Simulation summary

optB88-vdW run on Ga2Al2PAs3 (space group P-4m2, tetragonal), +1% biaxial (001) strain at constant perpendicular cell length finished: hole effective mass (harmonic mean over directions) = 0.175 m0
optB86b-vdW run on SbBN2 (space group P-3m1, trigonal) finished: hole effective mass (harmonic mean over directions) = 0.592 m0
AM05 run on MgBi2TiO6 (space group R3, rhombohedral) (remark: doubtful) finished: hole effective mass (harmonic mean over directions) = 1.655 m0
PBE run on Y2ScAsN4 (space group Pmm2, orthorhombic) (remark: doubtful: the gap is so narrow that the bands may be inverted) finished: hole effective mass (harmonic mean over directions) = 0.213 m0
PBEsol run on Pb4Sn2Ta2O13 (space group Imm2, orthorhombic) finished: hole effective mass (harmonic mean over directions) = 1.246 m0
LDA run on BaSrZr2O6 (space group Amm2, orthorhombic) finished: hole effective mass (harmonic mean over directions) = 1.267 m0
PBEsol run on MnZnO3 (space group R32, rhombohedral), under biaxial strain of -1.5% in the (0001) plane (remark: doubtful) finished: hole effective mass (harmonic mean over directions) = 3.448 m0
r²SCAN+D3(BJ) run on SbNbS4 (space group I-4, tetragonal) finished: hole effective mass (harmonic mean over directions) = 0.519 m0
PBEsol run on Cs2RbI3 (space group I4/mmm, tetragonal) finished: hole effective mass (harmonic mean over directions) = 1.151 m0, isotropic shear modulus μ (Hill approximation) = 4.64 GPa, aggregate Young's modulus Y (VRH) = 12.10 GPa, elastic tensor component C11 = 16.38 GPa, elastic tensor component C12 = 11.80 GPa
LDA run on matlockite-type BaFCl (space group P4/nmm, tetragonal) finished: hole effective mass (harmonic mean over directions) = 1.315 m0
LDA run on Cd2MgSSe2 (space group I-4m2, tetragonal) finished: hole effective mass (harmonic mean over directions) = 0.271 m0
SCAN run on SrCaZr2O6 (space group P4/mmm, tetragonal) (remark: doubtful) finished: hole effective mass (harmonic mean over directions) = 1.279 m0
r2SCAN run on SnSiO4 (space group P21/c, monoclinic) (remark: doubtful) finished: hole effective mass (harmonic mean over directions) = 1.875 m0
PBE+D3(BJ) run on CsRbPb2Br6 (space group P4/mmm, tetragonal) finished: hole effective mass (harmonic mean over directions) = 0.142 m0
PBE run on W3MoS8 (space group Imm2) finished: hole effective mass (harmonic mean over directions) = 0.644 m0
GLLB-SC run on CdZnS2 (space group P63mc), -1% biaxial strain in the (10-10) plane finished: hole effective mass (harmonic mean over directions) = 0.541 m0
PBE run on In2Al3As5 (space group C2, monoclinic), +2% biaxial (001) strain at constant perpendicular cell length finished: hole effective mass (harmonic mean over directions) = 0.104 m0, E(ε) − E(0) = 8.607 meV per atom, average in-plane normal stress (+ tensile, − compressive) = 2.573 GPa
revPBE run on Ga2BAl3N6 (space group P31m, trigonal), under biaxial strain of +2% in the (0001) plane finished: hole effective mass (harmonic mean over directions) = 0.637 m0
PBE run on InGa3P4 (space group R3m, rhombohedral), ε_[1-100] = -2.4%, uniaxial finished: hole effective mass (harmonic mean over directions) = 0.223 m0, E(ε) − E(0) = 4.693 meV per atom, uniaxial stress (tension positive) = -2.760 GPa
PBE run on Al3PN2 (space group Cmc21, orthorhombic) (remark: doubtful) finished: hole effective mass (harmonic mean over directions) = 1.668 m0
LDA run on YGaAl2N4 (space group C2/m, monoclinic) finished: hole effective mass (harmonic mean over directions) = 0.465 m0
LDA run on BaCaHf2O6 (space group P4mm, tetragonal), P4mm ordered phase, 67% dissimilar pairs finished: hole effective mass (harmonic mean over directions) = 1.660 m0, maximum zone-centre phonon frequency ω_max of the modelled cell = 854.9 cm-1, energy per atom referenced to the I4mm atomic arrangement = 0.045 meV per atom
PBEsol run on Li2HSeCl (space group Imma, orthorhombic) finished: hole effective mass (harmonic mean over directions) = 0.998 m0, isotropic shear modulus μ (Hill approximation) = 3.52 GPa, aggregate Young's modulus Y (VRH) = 9.76 GPa, maximum zone-centre phonon frequency ω_max of the modelled cell = 2357 cm-1, Poisson's ratio from the Hill-averaged bulk and shear moduli = 0.387, polycrystalline longitudinal sound velocity = 2.950 km/s
PBE+D3(BJ) run on WMo2S6 (space group P3m1, trigonal), ε_[11-20] = +1%, uniaxial finished: hole effective mass (harmonic mean over directions) = 0.658 m0, E(ε) − E(0) = 1.104 meV per atom, uniaxial stress (tension positive) = 2.145 GPa